DFT results

Ta₂NbIr [Fm3̄m, cubic] was studied in r²SCAN, where its cell volume per atom equals 16.6 Å3/atom.

Within r²SCANh, In₇SbSi₈O₂₈ [C2, monoclinic] is found to have a cell volume per atom of 12.0 Å3/atom.